Simulation summary

When rhombohedral SrSn₃ (R3̄m) is calculated with r²SCAN, the mean E_vac for a set of vacancies is 0.55 eV.